niobium trialuminide (NbAl3) in I4/mmm, P bound to the Nb vacancy | PBEsol on rescaled r2SCAN geometries (remark: not checked against measurements) | log10 of the vacancies per host atom needed to trap half of the P (100 °C): -50.7 | log10 of the vacancies per host atom needed to trap half of the P (400 °C): -28.3 | log10 of the vacancies per host atom needed to trap half of the P (800 °C): -17.8
trimolybdenum silicide (Mo3Si) in Pm-3n, P bound to the Si vacancy | RPBE on rescaled r2SCAN geometries (remark: not checked against measurements) | log10 of the vacancies per host atom needed to trap half of the P (100 °C): -106.6 | log10 of the vacancies per host atom needed to trap half of the P (400 °C): -58.9 | log10 of the vacancies per host atom needed to trap half of the P (800 °C): -36.9
Ni2Al3 in P-3m1, P bound to the Al vacancy, minimum-energy site among the crystallographically distinct Al positions | RPBE on rescaled r2SCAN geometries (remark: not checked against measurements; includes the vacancy's move to another kind of site) | log10 of the vacancies per host atom needed to trap half of the P (100 °C): -43.3 | log10 of the vacancies per host atom needed to trap half of the P (400 °C): -24.3 | log10 of the vacancies per host atom needed to trap half of the P (800 °C): -15.4
rhodium silicide (RhSi) in Pnma, P bound to the Si vacancy | RPBE on rescaled r2SCAN geometries (remark: not checked against measurements; the lowest interstitial has a host atom off its site, which may take a high barrier to reach; in the undisturbed crystal it would dissolve less, bind to vacancies more strongly and perhaps move faster) | log10 of the vacancies per host atom needed to trap half of the P (100 °C): -67.9 | log10 of the vacancies per host atom needed to trap half of the P (400 °C): -37.5 | log10 of the vacancies per host atom needed to trap half of the P (800 °C): -23.4
Ru2Al3 in I4/mmm, P bound to the Al vacancy, minimum-energy site among the crystallographically distinct Al positions | r2SCAN+rVV10 on rescaled r2SCAN geometries (remark: not checked against measurements) | log10 of the vacancies per host atom needed to trap half of the P (100 °C): -83.9 | log10 of the vacancies per host atom needed to trap half of the P (400 °C): -46.8 | log10 of the vacancies per host atom needed to trap half of the P (800 °C): -29.7
hafnium nitride (HfN) in Fm-3m, P bound to the Hf vacancy | r²SCAN (remark: not checked against measurements; the small cell strains the interstitial, raising its energy) | log10 of the vacancies per host atom needed to trap half of the P (100 °C): -33.3 | log10 of the vacancies per host atom needed to trap half of the P (400 °C): -18.7 | log10 of the vacancies per host atom needed to trap half of the P (800 °C): -12.0
TiAlN2 in I41/amd, P bound to the N vacancy | PBEsol on rescaled r2SCAN geometries (remark: not checked against measurements; the small cell strains the interstitial, raising its energy) | log10 of the vacancies per host atom needed to trap half of the P (100 °C): -80.7 | log10 of the vacancies per host atom needed to trap half of the P (400 °C): -44.6 | log10 of the vacancies per host atom needed to trap half of the P (800 °C): -27.9